First-principles data

formula  symmetry  case  functional  remark  result
wurtzite CdS  P63mc  Ru on Cd's site  r²SCAN+rVV10  this charge state isn't settled  shortest Ru–S bond length, q = 0 2.43 Å; Δr(Ru) from the lattice site, q = 0 0.02 Å
3R-MoS2  R3m  interstitial Ru  r²SCAN+rVV10  -  shortest Ru–S bond length, q = +2 2.34 Å; shortest Ru–S bond length, q = +1 2.31 Å; shortest Ru–S bond length, q = 0 2.29 Å